We ran r2SCAN on La2ScPd4Al3 (space group #115) and found that its unscreened plasma energy of free electrons is 3.59 eV, its least unscreened plasma energy over polarisations is 2.03 eV, its lowest plasmon is 11.91 eV, its plasmonic quality −ε1/ε2 at 633 nm is 0.48, its sunlight absorbed by an opaque piece is 39 % and its daylight through a 10 nm film is 35 %.